r²SCAN+U+rVV10 gives orthorhombic cobalt dititanate (CoTi2O5) in Cmcm, orthorhombic an average volume per atom of 11 Å³/atom.
DFT-PBEsol gives tetragonal Al4Nb2Sc in I4/mmm, tetragonal an E_form of -0.4 eV atom⁻¹.
DFT (r2SCAN) predicts that tetragonal Al2Pd5Th in I4/mmm, tetragonal has a ρ of 10.34 g/cm^3, a ΔE vs. competing phases of 6 meV atom⁻¹, a crystal binding energy relative to isolated atoms of 5.13 eV atom⁻¹ and a DOS(E_F) of 0.21 per eV per atom.
DFT (r2SCAN) predicts that orthorhombic MoNbC in Fdd2, orthorhombic has a ρ of 8.46 g/cm^3, a ΔE vs. competing phases of 85 meV atom⁻¹, a crystal binding energy relative to isolated atoms of 6.92 eV atom⁻¹ and a DOS(E_F) of 0.46 per eV per atom.